Simulation summary

Compound & Symmetry & System & Method & Density of states within about 0.4 eV of the Fermi energy [states/eV per atom] \\
\hline
ordered Zr0.5Ti0.5Si0.75Ge0.25 & P1 & Ga_Si center (site 2 of 3), 1 in 12 & PBEsol & 0.405 \\
AlAsGa3N3 & P3m1 & - & PBEsol & 0.154 \\